{"formula": "Y-Pd-Cu compound Y₃PdCu₂", "sg": "P4/mmm, no. 123", "case": "(101) face, film thickness 9.8 Å", "xc": "r²SCAN", "mean nearest-neighbor separation [Å]": 2.862, "vertical distance between the film's topmost and bottommost nuclei [Å]": 8.371, "shortest interatomic distance d_min [Å]": 2.765}
{"formula": "Ba-Sr-Ag compound Ba₂SrAg", "sg": "Pnma, no. 62", "case": "(010) face, film thickness 16.6 Å", "xc": "MACE-MPA-0 (machine-learned potential)", "E_surf [J m⁻²]": 0.24}